First-principles data

Formula & Functional & Remark & Activation barrier from the separately adsorbed reactants [eV] \\
\hline
cyclo[CCCH(O)CHCH]* + O* → cyclo[CCCCH(O)CH]* + OH* on Ru(10-15) & r2SCAN+rVV10//rev-vdW-DF2 & the same calculation in rev-vdW-DF2 missed its lab check & 1.93 \\
the reaction Al(CH3)3Br* + MoO2Br* → Al(CH3)2Br* + MoO2(CH3)Br* on Mo(110) & r2SCAN+rVV10//rev-vdW-DF2 & the same calculation in rev-vdW-DF2 missed its lab check; an adsorbate has partly split; a pose with a barely broken bond is lower; the path may rise further; only an estimate, as no saddle converged; a reactant or product has no intact minimum; further bonds break past the saddle & 1.12 \\